Simulation summary

We ran LDA on tetragonal TiRb2BrCl5 (I4mm, #107) (remark: doubtful: it includes the strain energy of another functional's geometry) and found that its energy of mixing from Rb2TiBr6 and Rb2TiCl6 in the Fm-3m structure is 3.169 meV/atom.